Crystal; Theory; Result
Σ5(210) symmetric tilt grain boundary in Ir with S on the large-volume substitutional site; r2SCAN; "segregation energy per point defect -2.32 eV; excess volume per unit area 1.54 Å"
O/Ir(111) after exposure to 30 L of O2 at 400 K; kinetic Monte Carlo on BEEF-vdW (VASP); oxygen coverage θO 0.52 ML
boron interstitial at site 3 (3 Ti, 4 Ge and 1 Si neighbours) in an amorphous Ti0.50(Si,Ge)0.50 contact layer on Si0.5Ge0.5 (sample 16); r2SCAN; "ΔV (doped − undoped) 9.91 Å3; residual energy following removal of the dopant impurity 0.00067 eV; residual volume change after dopant removal (absolute value) 0.25 Å3"
P for Si in the film (site 3, with 3 Y and 3 Si as neighbours) at a contact of amorphous Y0.33Si0.67 on Si, sample 4; HSE06 + spin-orbit coupling; "ΔE_seg (bulk reference) -1.23 eV; electron Schottky barrier shift ΔφBn 0.117 eV"
sample 3 of the Si0.5Ge0.5/amorphous Ni0.50(Si,Ge)0.50 junction with P in place of Si at site 1 of plane 4 (coordination shell: 4 Si); r2SCAN (VASP, relaxed); "ΔE_seg (bulk reference) -0.5 eV; electron Schottky barrier shift ΔφBn -0.501 eV; ΔV (doped − undoped) -1.53 Å3"
O2 on O-covered Ru(0001) (θO = 1/2 ML); the mean of r2SCAN and BEEF-vdW; "E_act (O2 diss.) 0.00 eV; reaction energy for dissociative O2 adsorption -3.63 eV; initial work function before O2 adsorbs 6.03 eV"
insertion AlI + H3C–SiH3 → H3C–AlI–SiH3; CCSD(T) (PySCF, basis: cc-pV(T+d)Z); ΔE of reaction -65.65 kJ/mol
Σ3(111) boundary in molybdenum containing an interstitial oxygen impurity at site 1; r2SCAN (our DFT code, on a learned potential's structure, lead ang: 30, mesh ang: 28, transmission mesh ang: 130); grain boundary specific resistivity 0.89 fΩ m²
a Σ3(111) grain boundary in Cu, second form, with C for its roomy atom and its tight atom taken out, in a 5-fold cell; r2SCAN (CP2K, on a learned potential's structure, mesh ang: 28, transmission mesh ang: 130); grain boundary specific resistivity 0.452 fΩ m²
P substituting for Si in atomic layer 2 of the interface between amorphous Co0.50Si0.50 and Si (site 2, coordinated by 1 Co and 4 Si, sample 1); r2SCAN (our DFT code, on VASP's structure); "ΔE_seg (bulk reference) -0.79 eV; electron Schottky barrier shift ΔφBn -0.130 eV"
Sb for Si in plane 1 (site 3, with 4 Co and 2 Si as neighbours) at a contact of amorphous Co0.50Si0.50 on Si, sample 2; r2SCAN (VASP, relaxed); "ΔE_seg (bulk reference) -0.94 eV; electron Schottky barrier shift ΔφBn -0.160 eV; ΔV (doped − undoped) 9.54 Å3"
a-Ti0.33(Si,Ge)0.67/Si0.5Ge0.5 contact sample no. 3 with P_Ge at film site no. 5 (3 Ti + 2 Si coordination); HSE06 + spin-orbit coupling; "ΔE_seg (bulk reference) -1.45 eV; electron Schottky barrier shift ΔφBn 0.06 eV"
O/Ni(111) at +1.5% strain; BEEF-vdW (VASP, free layers: 2, k points: 18, layers: 4); "O chemisorption energy at 1/4 ML -2.20 eV; adsorption-induced work-function shift ΔΦ at θ = 1/4 ML 0.85 eV"
Σ5 (310) coincidence site lattice (CSL) boundary in Cu; PET-MAD (a learned potential, grain ang: 22, relaxed ang: 14); "grain boundary energy (GBE) 0.947 J m-2; excess volume per unit area 0.290 Å"
molybdenum Σ17(530) grain boundary, configuration 2, with one atom removed from the large-volume site and one from the small-volume site; r2SCAN; "segregation energy per point defect -3.16 eV; grain boundary energy (GBE) 2.07 J m-2; excess volume per unit area 0.222 Å; grain boundary specific resistivity 0.827 fΩ m²"
B hopping along Si³⁺-Si³⁺-Se(for O) at a thick Si(001)/SiO2 interface, model G (entry 3: Si-Si 2.28 Å, Si-O-Si 126°); HSE06; "formation energy referenced to the atom in crystalline Si 2.13 eV; energy difference for the hop (final minus initial) 0.850 eV; migration energy barrier 1.93 eV"